Computed values

wurtzite gallium mononitride, (N_i–Al_Ga) defect complex, charge 0, spin 1/2, about C1 symmetry, nucleus: Ga with 4 N at 1.91 to 1.96 Å, 4.42 Å from the atom with the most spin by PBEsol on HSE06 geometries (remark: the isotropic part lacks core polarization) → isotropic hf interaction constant a of ⁶⁹Ga 18.7 MHz, ⁶⁹Ga anisotropic hyperfine parameter b (A∥ = a + 2b) 1.78 MHz
β-gallium sesquioxide (C2/m), (V_O–C_O) defect complex, charge +1, spin 1/2, on the O site with 3 Ga at a mean 1.91 Å and the O site with 4 Ga at a mean 2.01 Å, about Cs symmetry, nucleus: Ga with 4 O at 1.84 to 1.88 Å, 3.17 Å from the atom with the most spin by DD-PBE0 on HSE06 geometries (remark: this charge is never the stable one; the isotropic part lacks core polarization) → isotropic hf interaction constant a of ⁶⁹Ga -12.3 MHz, ⁶⁹Ga anisotropic hyperfine parameter b (A∥ = a + 2b) 0.45 MHz